DFT results

## Ni2Pd4Cu3In3 [P3m1]
SevenNet-l3i5 (machine-learned potential) results
lowest optical phonon at the zone centre (negative if imaginary): 21.09 cm⁻¹

## hexagonal Fe6AlGe [P-6m2, No. 187], treated as non-magnetic
HISS results
calculated band gap: 0.0 eV

## Cu2ZnHfS4 [I-4]
r²SCANh results
volume: 20 Å³ per atom

## KLiNb2O6 [R3]
PBEsol results
volume: 15 Å³ per atom